First-principles data

strained cells' levels (r2SCAN, without spin-orbit coupling) gives triclinic HgCd3Sb3As2P3 (#1) an electrons' deformation potential of 2.2 eV.
strained cells' levels (r2SCAN, without spin-orbit coupling) predicts that trigonal AgCuSc2Te4 (#156) (temperature: 900, bands: hse06, carriers: electrons, doping: 19) has an electrons' deformation potential of 1.4 eV.
strained cells' levels (r2SCAN, without spin-orbit coupling) gives trigonal MgZn2As2 (#164) (temperature: 600, bands: hse06, carriers: electrons, doping: 19) an electrons' deformation potential of 2.7 eV.
strained cells' levels (r2SCAN, without spin-orbit coupling) predicts that orthorhombic Tl2Ni2O7 (#74) has an electrons' deformation potential of 3.5 eV.
strained cells' levels (r2SCAN, without spin-orbit coupling) gives monoclinic Se2S (#14) (temperature: 900, bands: hse06, carriers: electrons, doping: 19) an electrons' deformation potential of 2.1 eV.
strained cells' levels (r2SCAN, without spin-orbit coupling) gives tetragonal CuHg2AlTe4 (#121) (temperature: 600, bands: hse06, carriers: electrons, doping: 19) an electrons' deformation potential of 6.0 eV.
strained cells' levels (r2SCAN, without spin-orbit coupling) predicts that Pd3SnO8 (P2) has an electrons' deformation potential of 4.5 eV.
strained cells' levels (r2SCAN, without spin-orbit coupling) predicts that Hg3ZnS4 (I-42m) (temperature: 600, bands: hse06, carriers: electrons, doping: 19) has an electrons' deformation potential of 4.8 eV.
strained cells' levels (r2SCAN, without spin-orbit coupling) gives Tl2SiTe3 (P-1) (temperature: 600, bands: hse06, carriers: electrons, doping: 19) an electrons' deformation potential of 0.9 eV.
strained cells' levels (r2SCAN, without spin-orbit coupling) gives monoclinic CsNa3Ga4Sb16 (#6) (temperature: 600, bands: hse06, carriers: electrons, doping: 19) an electrons' deformation potential of 3.1 eV.
strained cells' levels (r2SCAN, without spin-orbit coupling) predicts that spinel CdGa2O4 (#227) (temperature: 300, bands: hse06, carriers: electrons, doping: 19) has an electrons' deformation potential of 6.0 eV.
strained cells' levels (r2SCAN, without spin-orbit coupling) gives Sr2Mg2Sb3 (C2/m) an electrons' deformation potential of 2.1 eV.
strained cells' levels (r2SCAN, without spin-orbit coupling) gives monoclinic As2Te2Se (#14) (temperature: 600, bands: hse06, carriers: electrons, doping: 19) an electrons' deformation potential of 1.6 eV.
strained cells' levels (r2SCAN, without spin-orbit coupling) gives trigonal YCuZnAs2 (#156) (temperature: 900, bands: hse06, carriers: electrons, doping: 19) an electrons' deformation potential of 1.5 eV.
strained cells' levels (r2SCAN, without spin-orbit coupling) gives orthorhombic SiAs2 an electrons' deformation potential of 3.3 eV.
strained cells' levels (r2SCAN, without spin-orbit coupling) predicts that orthorhombic PtI2 (#58) (temperature: 900, bands: hse06, carriers: electrons, doping: 19) has an electrons' deformation potential of 0.5 eV.
strained cells' levels (r2SCAN, without spin-orbit coupling) predicts that trigonal RaCu2SnTe4 (#152) (temperature: 600, bands: hse06, carriers: electrons, doping: 19) has an electrons' deformation potential of 2.3 eV.
strained cells' levels (r2SCAN, without spin-orbit coupling) gives SnGeTe2 (R3m) (temperature: 600, bands: hse06, carriers: electrons, doping: 19) an electrons' deformation potential of 2.6 eV.
strained cells' levels (r2SCAN, without spin-orbit coupling) gives tetragonal TlGaTe2 (#140) (temperature: 600, bands: hse06, carriers: electrons, doping: 19) an electrons' deformation potential of 3.1 eV.
strained cells' levels (r2SCAN, without spin-orbit coupling) gives Ge5Te3SeS (R3m) (temperature: 300, bands: hse06, carriers: electrons, doping: 19) an electrons' deformation potential of 2.7 eV.
strained cells' levels (r2SCAN, without spin-orbit coupling) predicts that CsNaGa2Sb8 (Pmn21) (temperature: 600, bands: hse06, carriers: electrons, doping: 19) has an electrons' deformation potential of 3.6 eV.
strained cells' levels (r2SCAN, without spin-orbit coupling) gives trigonal BiCdTeI3 (#156) (temperature: 900, bands: hse06, carriers: electrons, doping: 19) an electrons' deformation potential of 3.6 eV.
strained cells' levels (r2SCAN, without spin-orbit coupling) predicts that Ba3MgTe2S3 (P-62m) (temperature: 600, bands: hse06, carriers: electrons, doping: 19) has an electrons' deformation potential of 3.4 eV.
strained cells' levels (r2SCAN, without spin-orbit coupling) predicts that orthorhombic TlIn3S3 (#58) (temperature: 600, bands: hse06, carriers: electrons, doping: 19) has an electrons' deformation potential of 1.9 eV.